Computed values

gaseous Ti(iPr)(OMe)3, name: isopropyltrimethoxotitanium by G0W0@ωB97X-D3(BJ)//ωB97X-D3(BJ) (remark: not checked against measurements) -> binding energy of occupied level 19 (counted from the highest, with levels of like energy grouped) 30.0 eV
zincblende AsGa [F-43m], Si_As-Zn_Ga complex, charge -1, spin 1/2, about C3v symmetry, nucleus: Ga with 1 Si at 2.38 Å and 3 As at 2.46 to 2.49 Å, 2.38 Å from the atom with the most spin, mean of 3 alike by r2SCAN on HSE06 geometries -> net spin on the atom (in its Voronoi cell) 0.012 electrons
α-cristobalite SiO2(101) surface with 4.9 single silanol groups per nm², O atom (in C2H6O2Sb; bonded to C and Sb; accepting an H bond from O) of the adsorbed product of the step O-Sb(OEt)2* + H2O → O-Sb(OH)(OEt)* + EtOH (earlier: Sb(OEt)3 binds at O-H and loses OEt as EtOH), at a coverage of 0.61/nm² by r2SCAN on r2SCAN+rVV10 geometries (remark: the product may have lower forms) -> Bader charge of O (ground state) -1.19 e
corundum (Al2O3), Ca_Al-Y_Al complex, charge 0, spin 1/2, about C1 symmetry, nucleus: O with 4 Al at 1.85 to 1.99 Å, 2.54 Å from the atom with the most spin by HSE06 -> isotropic ¹⁷O hyperfine coupling a -7.20 MHz, axial ¹⁷O hyperfine coupling b (A∥ = a + 2b) -9.02 MHz, quadrupole coupling eQVzz/h of ¹⁷O 1.84 MHz, field-gradient asymmetry η 0.71, net spin on the atom (in its Voronoi cell) 0.049 electrons, net s spin on the atom (in its PAW sphere) 0.001 electrons
H-covered Ge(111) with one adatom bound to each topmost Ge, etch step (*Ge)3GeH + NF2(g) → (*Ge)3Ge• + NHF2(g) (NF2• taking H), cell area 1.25 nm² by RPBE//r2SCAN+rVV10 (remark: r2SCAN+rVV10 missed its lab check on barriers; semilocal DFT tends to lower or remove radicals' barriers) -> activation barrier (from the adsorbed state) 0.27 eV, transition-state energy (relative to the separated reactants) 0.34 eV, reverse barrier (from the adsorbed products) 0.47 eV, overall barrier (largest rise from any state to a later one, desorption included) 0.34 eV
Cl on N's site in a stack of amorphous HfO2 between TiN(001) electrodes, in the electrode's outer plane at interface 1, at a site bonded to 5 Ti, 8.6×10¹³ per cm² by LAK (remark: one site in one model; not checked against measurements) -> formation energy at the electrode's Fermi level (against Cl2 molecules and N2 molecules) 2.07 eV
HfO2(-111) (monoclinic, hydroxylated, 2.3 terminal OH + 2.3 bridging OH + 2.3 H2O per nm²), Si atom (in Cl4Si2; bonded to 3 Cl and Si) of reacted Si2Cl6 (split into Cl4Si2 (on O) and 2 × Cl (on Hf)), at a coverage of 0.76/nm² by r2SCAN ΔSCF on r2SCAN+rVV10 geometries (remark: its lab check passed, but had no case like this; other products may be lower) -> core-level Si 2p3/2 binding energy (from the vacuum level of the adsorbate-free surface, calibrated to one measured line) 107.40 eV
ligand-exchange pathway from GeH4 + TiCl4 to GeH3Cl + TiHCl3 in the gas phase by PBE0-D3(BJ)//ωB97X-D3(BJ) (remark: not checked against measurements) -> activation enthalpy at 298 K (from separated reactants, singlet path) 132.1 kJ/mol